Calculated properties

Crystal & Space group & Method & Result \\
\hline
Pa2MnLiSe6 & R3 & r2SCAN+rVV10 shifted to the HSE06 gap & theoretical onset above band gap 0.01 eV; onset of direct absorption at 10 per μm 2.08 eV; direct absorption at 589 nm 11 per μm; efficiency of an ideal solar cell 0.5 μm thick by direct absorption 19.4 % \\
Ru4SrB4 & P42/n & r2SCAN meta-GGA & reflectance (450 nm) 48 %; reflectance (550 nm) 49 %; reflectance (633 nm) 48 %; reflectance (650 nm) 48 % \\
PuBiK2S4 & P2/m & r2SCAN+rVV10 & theoretical band gap 1.1 eV \\
CaRuO4F & C2/m & r2SCAN meta-GGA & largest spin moment within a sphere 0.36 μB \\
Ag3Gd3GeSi2 & P-62m & r2SCAN meta-GGA & volume 21 Å³ per atom \\
PtC10N2H10Cl4 & C2/m & r2SCAN+rVV10 & distance to the next valence band 0.00 eV \\
CaK3HAs2O8 & C2/m & r2SCAN meta-GGA & mean Bader charge (K) 0.87 e; mean Bader charge (Ca) 1.65 e; mean Bader charge (H) 0.63 e; mean Bader charge (As) 2.80 e; mean Bader charge (O) -1.31 e \\
Sr2Cr2OSe2F2 & I4/mmm & r2SCAN meta-GGA & field gradient Vzz (Se) -0.94 ×10²¹ V/m²; field gradient's asymmetry (Se) 0.00; field gradient Vzz (F) 0.74 ×10²¹ V/m²; field gradient's asymmetry (F) 0.00 \\